Calculated properties

* SOF3 + F⁺ + 2e⁻ channel in the electron ionization of gas-phase SOF4: B2GP-PLYP-D3(BJ)//ωB97X-D3(BJ) (remark: not checked against measurements) thermochemical onset at 0 K 20.94 eV
* gas-phase dissociative ionization e⁻ + Sn(O)Me → SnO + CH3⁺ + 2 e⁻: B2GP-PLYP-D3(BJ)//ωB97X-D3(BJ) (remark: not checked against measurements) thermochemical onset at 0 K 9.96 eV
* gas-phase dipolar dissociation GeCl3(O2CH) + e⁻ → GeCl3⁻ + O2CH⁺ (rearranged) + e⁻: B2GP-PLYP-D3(BJ)//ωB97X-D3(BJ) (remark: not checked against measurements) thermochemical onset at 0 K 7.54 eV
* gas-phase electron-impact dissociative ionization e + HfCl4(PH3) → HfCl4⁺ + PH3 + 2e: ωB97M-V//ωB97X-D3(BJ) (remark: not checked against measurements) thermochemical onset at 0 K 11.79 eV
* gas-phase dissociative ionization e⁻ + Ni(CO)(PMe3) → Ni(CO) + PMe3⁺ + 2 e⁻: ωB97M-V//ωB97X-D3(BJ) (remark: not checked against measurements) thermochemical onset at 0 K 9.60 eV
* gas-phase dissociative ionization e⁻ + RhCp(C2H4)2 → RhCp(C2H4) + C2H4⁺ + 2 e⁻: ωB97M-V//ωB97X-D3(BJ) (remark: not checked against measurements) thermochemical onset at 0 K 11.81 eV
* reaction InH2(OH2)(g) + e⁻ → InH(OH2)⁺(g) + H⁻(g) + e⁻: r2SCAN-D4//ωB97X-D3(BJ) (remark: not checked against measurements) thermochemical onset at 0 K 8.04 eV
* gas-phase dissociative electron attachment e⁻ + Fe(chd)(CO)2 → Fe(CO)2⁻ + chd, chd: 1,3-cyclohexadiene: B2GP-PLYP-D3(BJ)//ωB97X-D3(BJ) (remark: not checked against measurements; the double hybrid and the other functionals disagree; a ground state's spin is unsure) thermochemical onset at 0 K 2.35 eV